{"compound": "La3Lu2O9Y", "space_group": "P3m1", "system": "-1% isotropic strain within the (10-10) plane", "method": "DFT-r2SCAN", "remark": "doubtful", "hole mass (harmonic mean over directions) [m_e]": 3.864}
{"compound": "Ge3Si3N8", "space_group": "R3", "system": "-1.5% uniaxial strain along [0001]", "method": "DFT-HSE06", "mean transverse strain [%]": 0.302}
{"compound": "MgGa2GeN4", "space_group": "Pmm2", "method": "DFT-PBEsol", "shear modulus (Hill average) [GPa]": 89.33, "Young's modulus (Hill average) [GPa]": 226.9, "Poisson's ratio (Hill average)": 0.270, "longitudinal speed of sound in a polycrystal [km/s]": 7.375, "transverse speed of sound in a polycrystal [km/s]": 4.138}
{"compound": "Ag3Cr", "space_group": "Pm-3m", "method": "r2SCAN+rVV10", "density of states within about 0.2 eV of the Fermi level [states/eV per atom]": 0.281, "mean Fermi velocity [10⁵ m/s]": 8.680, "spin polarisation near the Fermi level [%]": -26.01, "largest spin moment on one atom [μB]": 4.087}
{"compound": "ordered Rb0.8Cs0.2H", "space_group": "R-3m", "method": "PET-MAD-S 1.6 (machine-learned potential)", "volume [Å³/atom]": 27.7}
{"compound": "FeHf2PtSb2", "space_group": "I-42d", "system": "-1.2% isotropic strain within the (001) plane", "method": "r2SCAN+rVV10", "hole mass (harmonic mean over directions) [m_e]": 1.213, "energy relative to the unstrained cell [meV/atom]": 5.318, "mean in-plane stress, positive in tension [GPa]": -3.667}
{"compound": "Ag2LaZn", "space_group": "C2/c", "method": "DFT-HSE06", "density of states within about 0.2 eV of the Fermi level [states/eV per atom]": 0.386}
{"compound": "YTaN2", "space_group": "P3m1", "system": "P3m1 order with 12% unlike pairs", "method": "MACE-MPA-0 (machine-learned potential)", "energy relative to the P63/mmc order [meV/atom]": 202.3}
{"compound": "Ga2N6Na3Sc3", "space_group": "P-6", "method": "DFT-HSE06", "computed band gap [eV]": 0.76}
{"compound": "Li5OP", "space_group": "P4/mmm", "method": "DFT (LDA)", "mean electron mass [m_e]": 0.49}
{"compound": "B4V3", "space_group": "Immm", "system": "uniaxial strain ∥ [001]: -3%", "method": "DFT-r2SCAN", "longest distance from B to its first shell of neighbours [Å]": 1.745, "mean transverse strain [%]": 0.564}
{"compound": "Sr4Ni3P", "space_group": "Pmm2", "method": "DFT-PBEsol", "elastic Debye temperature [K]": 238.6}